{"formula": "CaLaCuSi₃", "sg": "Fmmm", "xc": "r2SCAN", "interband ε2 at 3 eV": 14, "interband ε2 at 5 eV": 8.8}
{"formula": "Ti₃Bi", "sg": "Cmcm", "xc": "r2SCAN", "average volume of titanium atoms by Bader partitioning [Å^3]": 14.9, "average volume of bismuth atoms by Bader partitioning [Å^3]": 30.4}
{"formula": "Y₆C₂NSe₃", "sg": "C2/m", "xc": "r2SCAN", "stiffness matrix element C46 [GPa]": 13.3}
{"formula": "MgZr₂In₂", "sg": "P4/mbm", "xc": "r2SCAN", "N_4d(EF) of Zr in states/(eV·Zr atom)": 0.83, "N_5s(EF) of In in states/(eV·In atom)": 0.004, "N_5p(EF) of In in states/(eV·In atom)": 0.18}
{"formula": "Mn₂OF₃", "sg": "Pnma", "xc": "r²SCAN+U", "magnetization [T]": 1.43}
{"formula": "NbVRu", "sg": "P4/nmm", "xc": "r2SCAN", "average volume of niobium atoms by Bader partitioning [Å^3]": 16.8, "average volume of vanadium atoms by Bader partitioning [Å^3]": 10.3, "average volume of ruthenium atoms by Bader partitioning [Å^3]": 18.0}
{"formula": "Sr3IrC4", "sg": "C2/m", "xc": "r2SCAN", "formation energy from the elements [eV atom⁻¹]": -0.2}
{"formula": "Sc₂Ir₅B₄", "sg": "Fmmm", "xc": "r2SCAN", "average volume of scandium atoms by Bader partitioning [Å^3]": 11.1, "average volume of iridium atoms by Bader partitioning [Å^3]": 18.4, "average volume of boron atoms by Bader partitioning [Å^3]": 7.5}
{"formula": "Tl₃Ni₂CoF₉", "sg": "P-3m1", "xc": "r²SCAN+U", "formation energy from the elements [eV atom⁻¹]": -2.2}
{"formula": "NaFe₃Br₉", "sg": "Cc", "xc": "r²SCAN+U+rVV10", "formation energy from the elements [eV atom⁻¹]": -0.8}
{"formula": "C₂₈H₂₆Cl₆N₄Pt", "sg": "P-1", "xc": "r²SCAN+rVV10", "average volume of nitrogen atoms by Bader partitioning [Å^3]": 14.4, "average volume of hydrogen atoms by Bader partitioning [Å^3]": 6.1, "average volume of platinum atoms by Bader partitioning [Å^3]": 14.2, "average volume of carbon atoms by Bader partitioning [Å^3]": 10.0, "average volume of chlorine atoms by Bader partitioning [Å^3]": 29.5}
{"formula": "Rb₃ThNp₂S₆", "sg": "C2/m", "xc": "r²SCAN+rVV10", "net magnetic moment μ [μ_B/atom]": 0.0}